At the LDA level, CoNi in Pmma (at 5 GPa) shows a magnetic moment per atom of 1.1 μ_B/atom. In experiments on Co0.5Ni0.5 (alloy, fcc, Fm-3m) at ambient pressure, the saturation moment per atom is 1.173 μB (298 K). According to AM05, FePd2Ni5 in I4/mmm has a magnetic moment per atom of 0.8 μ_B/atom.